H at an interstitial site in zinc telluride (charge -1, no free-carrier scattering) was studied in r2SCAN + T-matrix and Boltzmann transport (remark: this method missed its lab check on dopants that give free carriers; the defect's scattering is probably a little low; rough, as an atom is too loosely held to be harmonic), where its threshold defect concentration (10% decrease in lattice thermal conductivity κ_lat, 300 K) equals 1.7e+18 cm^-3 and its threshold defect concentration (50% decrease in lattice thermal conductivity κ_lat, 300 K) equals 5.2e+19 cm^-3.